Computed values

Within VASP (PBEsol with hybrid band edges), aluminum-doped 4H-SiC with a doping concentration of 10^17.8 cm⁻³, annealed at 1200 °C after growth at 2150 °C, an anion share of 1 and a hydrogen pressure of 10^−1 bar (remark: hydrogen from H2 or its compound with the anion, whichever gives it the lower chemical potential) is found to have a log10 of the holes per cm³ of 15.73, an acceptor level of 0.354 eV, a log10 of the compensating charge per cm³ of 14.88 and a supersaturation of -1.80 eV.